Sn3S2Se4 (space group P-3m1) by r²SCAN+D3(BJ) => cell volume per atom 25.2 Å^3/atom
HfRh2Cu (space group Fm-3m) by SevenNet-l3i5 (machine-learned potential) => cell volume per atom 15.1 Å^3/atom
TiAlC2 (space group P-6m2) by LAK => cell volume per atom 11.9 Å^3/atom
IrCuSn4 (space group P4/mmm) by MS-B86bl => cell volume per atom 21.6 Å^3/atom
Nb2Mo3 (space group R-3m), at 4 GPa by r²SCAN+D3(BJ) => cell volume per atom 16.0 Å^3/atom
FeRu2In (space group R-3m) by DFT-PBEsol => cell volume per atom 14.4 Å^3/atom
HfNbV4 (space group F-43m) by DFT-r2SCAN => cell volume per atom 15.6 Å^3/atom
Sc2InGaN4 (space group P4mm) by PET-MAD-S 1.6 (machine-learned potential) => cell volume per atom 11.2 Å^3/atom